First-principles data

We ran DFT (r2SCAN) on Cu2 S3 Si1 (Fdd2) and found that its highest phonon frequency ω$_{max}$ is 582 cm-1, its zone-center wavenumber ν$_{LO}$ of the highest longitudinal mode is 582 cm-1, its average phonon frequency is 242 cm-1, its Debye temperature from the mean phonon frequency is 464 K, its width of the widest forbidden frequency range between phonon bands is 48 cm-1 and its vibrational zero-point energy is 45.0 meV per atom.